First-principles data

Calculations on HfAu4Hg (C2/m, no. 12) with GGA-PBEsol yield an E_form of -0.31 eV atom⁻¹.
Calculations on TiMoSe4 (Cmm2, no. 35) (in the unit cell of WMoSe4) with SCAN+rVV10 yield a mean density of states in a window of roughly ±0.2 eV centred on EF of 0.492 states/eV per atom.